stishovite (silica) [P42/mnm] / MACE-MPA-0 (machine-learned potential) / bulk modulus: 281 GPa; vs measured: bulk modulus 306 GPa (stishovite, 300 K)